With r2SCAN+rVV10, we obtain for a shorted capacitor of wurtzite Zn0.67Mg0.33O (0001) between Ta-ended TaC(111) electrodes (8 cation planes thick, ordered alloy with zigzag chains of the rarer cation, rock-salt TaC strained to fit the film, single domain, planes counted from the interface that the polarization points away from) (remark: not checked against measurements; an interface reacted) a density of states at the Fermi level in cation plane 1 of 0.047 per eV per cation, a density of states at the Fermi level in cation plane 2 of 0.0023 per eV per cation, a density of states at the Fermi level in cation plane 3 of 0.00030 per eV per cation, a density of states at the Fermi level in cation plane 4 of 9e-05 per eV per cation, a density of states at the Fermi level in cation plane 5 of 0.00020 per eV per cation and a density of states at the Fermi level in cation plane 6 of 0.00079 per eV per cation.
Calculations on an orthorhombic (Pca2_1) Hf0.5Zr0.5O2(001) ferroelectric capacitor with W(110) electrodes at zero bias (8 cation planes thick, ordered alloy, bcc W strained to fit the film, abrupt single-domain model, polarization counted from cubic fluorite, with Ru in place of the metal of the electrode's first plane at its top interface, polarized away from the top interface, planes counted from the interface that the polarization points away from) with r2SCAN+rVV10 (remark: not checked against measurements) yield a density of states at the Fermi level in cation plane 1 of 0.066 per eV per cation, a density of states at the Fermi level in cation plane 2 of 0.0041 per eV per cation, a density of states at the Fermi level in cation plane 3 of 0.00027 per eV per cation, a density of states at the Fermi level in cation plane 4 of 1.9e-05 per eV per cation, a density of states at the Fermi level in cation plane 5 of 5.1e-05 per eV per cation and a density of states at the Fermi level in cation plane 6 of 0.00062 per eV per cation.
Calculations on a shorted capacitor of wurtzite Al0.67Sc0.33N (0001) on Pt(111) and under Ti(0001) (8 cation planes thick, ordered alloy with zigzag chains of the rarer cation, fcc Pt and hcp Ti strained to fit the film, single domain, polarized toward the top interface, planes counted from the interface that the polarization points away from) with r2SCAN+rVV10 (remark: not checked against measurements; an electrode reconstructed; an interface reacted) yield a density of states at the Fermi level in cation plane 1 of 0.022 per eV per cation, a density of states at the Fermi level in cation plane 2 of 0.0042 per eV per cation, a density of states at the Fermi level in cation plane 3 of 0.00043 per eV per cation, a density of states at the Fermi level in cation plane 4 of 0.00022 per eV per cation, a density of states at the Fermi level in cation plane 5 of 0.00052 per eV per cation and a density of states at the Fermi level in cation plane 6 of 0.0060 per eV per cation.
With r2SCAN+rVV10, we obtain for a NiAl(001)/PbTiO3(001)/NiAl(001) capacitor (P4mm film, Ni-terminated electrodes) under short-circuit boundary conditions (16 cation planes thick, ending in TiO2 below and PbO above, CsCl-type NiAl strained to fit the film, abrupt single-domain model, polarized away from the top interface, planes counted from the interface that the polarization points away from) (remark: not checked against measurements) a density of states at the Fermi level in cation plane 1 of 0.042 per eV per cation, a density of states at the Fermi level in cation plane 2 of 0.017 per eV per cation, a density of states at the Fermi level in cation plane 3 of 0.0010 per eV per cation, a density of states at the Fermi level in cation plane 4 of 0.00063 per eV per cation, a density of states at the Fermi level in cation plane 5 of 5.8e-05 per eV per cation and a density of states at the Fermi level in cation plane 6 of 5.9e-05 per eV per cation.
Calculations on a short-circuited Al(111)/wurtzite AlN(0001)/Al(111) capacitor (8 cation planes thick, fcc Al strained to fit the film, abrupt single-domain model, polarized from bottom to top, with one N vacancy in the layer of cation plane 4 from the bottom, one per 58 Å², neutral cell, planes counted from the interface that the polarization points away from) with r2SCAN+rVV10 (remark: not checked against measurements; an electrode reconstructed) yield a density of states at the Fermi level in cation plane 1 of 0.0036 per eV per cation, a density of states at the Fermi level in cation plane 2 of 0.00038 per eV per cation, a density of states at the Fermi level in cation plane 3 of 5.4e-05 per eV per cation, a density of states at the Fermi level in cation plane 4 of 3.2e-05 per eV per cation, a density of states at the Fermi level in cation plane 5 of 4.4e-05 per eV per cation and a density of states at the Fermi level in cation plane 6 of 0.00035 per eV per cation.
Calculations on a short-circuited IrO2(100)/HfO2(001)/IrO2(100) capacitor with a polar Pca2_1 film and O-terminated electrodes (8 cation planes thick, rutile IrO2 strained to fit the film, abrupt single-domain model, polarization counted from cubic fluorite, polarized from bottom to top, with one O moved from the film's outermost layer into the electrode at the bottom interface, one per 79 Å², neutral cell, planes counted from the interface that the polarization points away from) with r2SCAN+rVV10 (remark: not checked against measurements; the electrode is strained by up to 5.1%; the film became distorted at an interface) yield a density of states at the Fermi level in cation plane 1 of 0.057 per eV per cation, a density of states at the Fermi level in cation plane 2 of 0.0020 per eV per cation, a density of states at the Fermi level in cation plane 3 of 0.00022 per eV per cation, a density of states at the Fermi level in cation plane 4 of 1.7e-05 per eV per cation, a density of states at the Fermi level in cation plane 5 of 1.6e-05 per eV per cation and a density of states at the Fermi level in cation plane 6 of 0.00018 per eV per cation.
Calculations on a shorted capacitor of polar (Pca21) Hf0.5Zr0.5O2 (001) between RuAl(110) electrodes (8 cation planes thick, ordered alloy, CsCl-type RuAl strained to fit the film, abrupt single-domain model, polarization counted from cubic fluorite, with 1/2 O removed and 1/2 N added for each outermost cation at its top interface, polarized toward the top interface, planes counted from the interface that the polarization points away from) with r2SCAN+rVV10 (remark: not checked against measurements) yield a density of states at the Fermi level in cation plane 1 of 0.067 per eV per cation, a density of states at the Fermi level in cation plane 2 of 0.0036 per eV per cation, a density of states at the Fermi level in cation plane 3 of 0.00029 per eV per cation, a density of states at the Fermi level in cation plane 4 of 2e-05 per eV per cation, a density of states at the Fermi level in cation plane 5 of 3.3e-05 per eV per cation and a density of states at the Fermi level in cation plane 6 of 0.00044 per eV per cation.
With r2SCAN+rVV10, we obtain for a short-circuited Mo(110)/wurtzite Al0.67Sc0.33N(0001)/Mo(110) capacitor (8 cation planes thick, ordered alloy with zigzag chains of the rarer cation, bcc Mo strained to fit the film, abrupt single-domain model, with Nb in place of the metal of the electrode's first plane at its top interface, polarized toward the top interface, planes counted from the interface that the polarization points away from) (remark: not checked against measurements) a density of states at the Fermi level in cation plane 1 of 0.041 per eV per cation, a density of states at the Fermi level in cation plane 2 of 0.0043 per eV per cation, a density of states at the Fermi level in cation plane 3 of 0.00057 per eV per cation, a density of states at the Fermi level in cation plane 4 of 7.7e-05 per eV per cation, a density of states at the Fermi level in cation plane 5 of 0.00020 per eV per cation and a density of states at the Fermi level in cation plane 6 of 0.0010 per eV per cation.
With r2SCAN+rVV10, we obtain for an orthorhombic (Pca2_1) Hf0.5Zr0.5O2(001) ferroelectric capacitor with Zr(0001) electrodes at zero bias (8 cation planes thick, ordered alloy, hcp Zr strained to fit the film, abrupt single-domain model, polarization counted from cubic fluorite, polarized from bottom to top, with one O moved from the film's outermost layer into the electrode at the top interface, one per 79 Å², neutral cell, planes counted from the interface that the polarization points away from) (remark: not checked against measurements; the electrode is strained by up to 6.6%; an electrode reconstructed) a density of states at the Fermi level in cation plane 1 of 0.21 per eV per cation, a density of states at the Fermi level in cation plane 2 of 0.0094 per eV per cation, a density of states at the Fermi level in cation plane 3 of 0.00080 per eV per cation, a density of states at the Fermi level in cation plane 4 of 0.00013 per eV per cation, a density of states at the Fermi level in cation plane 5 of 0.00027 per eV per cation and a density of states at the Fermi level in cation plane 6 of 0.0033 per eV per cation.
With r2SCAN+rVV10, we obtain for an MFM capacitor at 0 V (ferroelectric: tetragonal P4mm BaTiO3 (001), both electrodes: Pt (001)) (symmetric BaO-terminated film of 17 cation planes at -3% in-plane biaxial strain, fcc Pt adopting the film's in-plane lattice, abrupt single-domain model, planes counted starting at the interface P points away from) (remark: not checked against measurements) a density of states at the Fermi level in cation plane 1 of 0.016 per eV per cation, a density of states at the Fermi level in cation plane 2 of 0.011 per eV per cation, a density of states at the Fermi level in cation plane 3 of 0.00017 per eV per cation, a density of states at the Fermi level in cation plane 4 of 0.00066 per eV per cation, a density of states at the Fermi level in cation plane 5 of 6.4e-06 per eV per cation and a density of states at the Fermi level in cation plane 6 of 3.7e-05 per eV per cation.
With r2SCAN+rVV10, we obtain for a short-circuited TiC(111)/HfO2(001)/TiC(111) capacitor with a polar Pca2_1 film and Ti-terminated electrodes (single-domain film with 8 cation layers, abrupt contacts to rock-salt TiC strained to the film's lattice, zero of polarization at cubic fluorite, first layer at the contact that the polarization points away from) (remark: not checked against measurements; the film became distorted at an interface) a density of states at the Fermi level in cation plane 1 of 0.22 per eV per cation, a density of states at the Fermi level in cation plane 2 of 0.013 per eV per cation, a density of states at the Fermi level in cation plane 3 of 0.0018 per eV per cation, a density of states at the Fermi level in cation plane 4 of 0.00030 per eV per cation, a density of states at the Fermi level in cation plane 5 of 0.0014 per eV per cation and a density of states at the Fermi level in cation plane 6 of 0.020 per eV per cation.